Calculated properties

Within MACE-MPA-0 (machine-learned potential), the (100) surface of TiCoSi in Pnma (12.2 Å film) is found to have a surface energy of 2.80 J/m2.
The (010) surface of InTe in #12 (8.9 Å film) was studied in HSEsol, where its ionization energy equals 5.36 eV.
Within PBE+D3(BJ), a neutral carbon-site vacancy (site 2 of 3) in SnC in #186 (36-atom cell) (remark: doubtful) is found to have a theoretical widest gap near the Fermi level of 0.448 eV.
The (100) surface of Ni5Pd2 in #12 (8.0 Å film) was studied in PBEsol, where its net magnetic moment equals 0.61 μB/atom.
Within PET-OMat-S (machine-learned potential), Ti3NbN4 in R-3m is found to have a shear modulus (Hill average) of 140.8 GPa, a Young's modulus (Hill average) of 360.7 GPa, an elastic constant C11 of 450.3 GPa, an elastic constant C12 of 166.6 GPa, an elastic constant C13 of 202.8 GPa and an elastic constant C33 of 420.3 GPa.
The (11-20) surface of InZnNiSb in #156 (6.4 Å film) was studied in LDA, where its work function equals 4.78 eV.
Within HSE06@PBE, the (11-20) surface of ordered In0.5Al0.5N in #156 (6.6 Å film) is found to have a theoretical band gap of 1.91 eV. Experiment gives In0.5Al0.5N (alloy, wurtzite, P63mc) an optical gap of 2.56 eV (film, sputtered on sapphire, degenerate n-type 10^20-10^21 cm-3, Burstein-Moss shifted).
The (010) surface of RbO in #71 (11.9 Å film) was studied in PBE (remark: doubtful: it includes the strain energy of another functional's geometry), where its surface energy equals 0.23 J/m2.
A (11-20) film of BAlN2 (about 9 Å thick (on the ordered crystal's own axes), with Sc for the outermost Al) was studied in PBEsol, where its ionization energy equals 3.41 eV.
The (11-20) surface of 2H delafossite GaCuO2 (4.5 Å film) was studied in PBEsol, where its electron affinity equals 4.15 eV.
A neutral S-on-Se antisite in Cd2SSe in P4/mmm (32-atom cell) was studied in PBEsol, where its mean outward shift of the defect site's first shell of neighbours equals -0.055 Å and its largest shift of a host atom equals 0.062 Å.
A sheet of Sb2Se3 in #62 (2 layers) was studied in vdW-DF-cx, where its theoretical band gap equals 0.78 eV. Experiment gives bulk Sb2Se3 (orthorhombic, Pnma) a band gap of 1.2 eV.
Within MACE-MPA-0 (machine-learned potential), the (100) surface of IrO2 in #136 (6.7 Å film) is found to have a surface energy of 1.70 J/m2.
Pb2Mo in #181 was studied in PBEsol (remark: doubtful), where its elastic constant C44 equals 46.67 GPa, its Poisson's ratio (Hill average) equals 0.314, its longitudinal speed of sound in a polycrystal equals 3.556 km/s, its transverse speed of sound in a polycrystal equals 1.850 km/s and its elastic Debye temperature equals 221.6 K.
Within PBE+D3(BJ), antimony replacing sulfur (site 3 of 3) in ordered MoS0.75Se1.25 in #156 (1 in 9) is found to have a lattice constant a of 3.245 Å, a lattice constant c of 24.86 Å, a mean distance from the doped site to its 3 nearest neighbours of 2.731 Å and a change in volume per atom of 0.742 %.
AlGaNP in #160 was studied in AM05, where its theoretical band gap equals 0.00 eV.